Calculated properties

We ran DFT-PBEsol on rutile-type zirconium(IV) oxide (P4<sub>2</sub>/mnm, No. 136) (-1% biaxial strain in the (001) plane) and found that its lowest zone-center optical phonon frequency (negative if imaginary) is 93.76 1/cm, its average ε<sub>∞</sub> is 5.168, its direction-averaged n(0) is 2.273 and its linear birefringence (e-ray index minus o-ray index) is 0.137. Experimentally, unstrained ZrO2 (baddeleyite, P21/c) has a size of the birefringence of 0.07 (single crystal, at 589 nm). Experimentally, unstrained ZrO2 (phase not stated) has an electronic permittivity of 4.8 (refractive index squared) and a refractive index of 2.19.